Simulation summary

zincblende GaP, gallium on the phosphorus site, charge -1, spin 1/2, about Cs symmetry, nucleus: Ga with 1 Ga at 2.35 Å and 3 P at 2.37 to 2.38 Å, 2.35 Å from the atom with the most spin | DD-PBE0 on HSE06 geometries | net spin on the atom (in its Voronoi cell) 0.005 electrons
diamond cubic Si (Fd-3m, no. 227), substitutional gallium atom neighboring cobalt at an interstitial site, charge 0, spin 1, about C3v symmetry, nucleus: Si with 4 Si at 2.35 to 2.36 Å, 4.52 Å from the atom with the most spin, mean of 3 alike | DD-PBE0 on HSE06 geometries | net spin on the atom (in its Voronoi cell) 0.007 electrons
monoclinic HfO2, tantalum dopant on a hafnium site neighboring a zirconium dopant on a hafnium site, charge 0, spin 1/2, about C1 symmetry, nucleus: Ta with 7 O at 2.01 to 2.23 Å, part of the defect and with the most spin | r2SCAN on HSE06 geometries | net spin on the atom (in its Voronoi cell) 0.637 electrons
hafnon (HfO4Si), fluorine dopant on an oxygen site neighboring a nitrogen dopant on an oxygen site, charge -1, spin 1/2, about Cs symmetry, nucleus: Hf with 1 N at 2.08 Å, 6 O at 2.11 to 2.32 Å and 1 F at 2.29 Å, 3.37 Å from the atom with the most spin | r2SCAN on HSE06 geometries (remark: this charge is never the stable one) | net spin on the atom (in its Voronoi cell) 0.021 electrons
HfO4Zr (Pc, no. 7), aluminum dopant on a hafnium site neighboring a tungsten dopant on a hafnium site, polar orthorhombic phase, Hf and Zr in alternate (001) planes, charge 0, spin 1/2, about C1 symmetry, nucleus: Zr with 7 O at 2.06 to 2.27 Å, 3.39 Å from the atom with the most spin | r2SCAN on HSE06 geometries | net spin on the atom (in its Voronoi cell) 0.009 electrons
hexagonal La2O3, silicon dopant on a lanthanum site neighboring an oxygen vacancy, charge +2, spin 1/2, on the O site with 6 La at a mean 2.73 Å, about Cs symmetry, nucleus: Si with 4 O at 1.65 to 1.68 Å, part of the defect, 6.0 Å from the atom with the most spin | PBEsol on HSE06 geometries | net spin on the atom (in its Voronoi cell) 0.001 electrons
alpha-quartz O2Si, boron dopant on a silicon site neighboring a zirconium dopant on a silicon site, charge 0, spin 1/2, about C1 symmetry, nucleus: Si with 4 O at 1.60 to 1.61 Å, 4.3 Å from the atom with the most spin | HSE | net spin on the atom (in its Voronoi cell) 0.001 electrons
zincblende GeSi (F-43m, no. 216), manganese dopant on a silicon site, an ordered alloy, charge -2, spin 5/2, about Td symmetry, nucleus: Mn with 4 Ge at 2.46 Å, part of the defect and with the most spin | DD-PBE0 on HSE06 geometries | net spin on the atom (in its Voronoi cell) 4.404 electrons